| Compound | System | Method | Remark | Segregation energy from the film's middle (negative if favorable) [eV per La] |
|---|---|---|---|---|
| a free-standing (001) film of 6 cation layers cut from polar orthorhombic (Pca21) Hf0.5Zr0.5O2 | polar axis c, Hf and Zr in alternate planes, 1×2 cell, with 2 × (OH⁻ added on the positive face and H⁺ added on the negative face), doped with 1 La for Hf and 1 F for O per 53 Å² cell, dopants in the outermost cation layer at the polarization's positive face | one-shot HSE06 on r2SCAN+rVV10 orbitals and geometries | the same calculation in r2SCAN+rVV10 missed its lab check; includes a lasting rearrangement of the host with the dopants in the middle; includes a rearrangement of a face with the dopants in the middle | -1.388 |
| a free-standing (001) film of 6 cation layers cut from antipolar orthorhombic (Pbca) HfO2 | indexed on a 10.0 × 5.2 × 5.0 Å cell, bare, doped with 1 La for Hf and 1 interstitial H per 52 Å² cell, dopants in the second cation layer | LDA on r2SCAN+rVV10 geometries | the same calculation in r2SCAN+rVV10 missed its lab check; includes a move of the H to the surface; includes a rearrangement of a face with the dopants in the middle | -0.789 |
| polar o-phase (Pca21) ZrO₂ (100) film with 6 layers of metal ions and vacuum on both sides | polar axis c, 1×2 cell, bare, doped with 1 La for Zr and 1 F for O per 51 Å² cell, dopants in the outermost cation layer | one-shot HSE06 on r2SCAN+rVV10 orbitals and geometries | the same calculation in r2SCAN+rVV10 missed its lab check; the doped film is only metastable | -2.067 |